Calculated properties

crystal & symmetry & case & functional & remark & ω$_{max}$(Γ) [cm-1] \\
\hline
CsIrS2 & R3m & - & MACE-MPA-0 (machine-learned potential) & without LO-TO splitting & 337 \\
GaBPAs & R3m, no. 160 & ε$_{biax}$ = -1.2% in the (0001) plane & DFT (r2SCAN) & without LO-TO splitting & 718 \\
C$_{6}$H$_{8}$N$_{2}$O$_{2}$ & P2$_{1}$/c, no. 14 & P = 3 GPa & rVV10 & without LO-TO splitting & 3112 \\
La2SnBr2 & R-3m & - & optPBE-vdW & without LO-TO splitting & 151 \\